At the r2SCAN level, AlInSSe2 (Cc) shows a static dielectric constant κ of 9.5.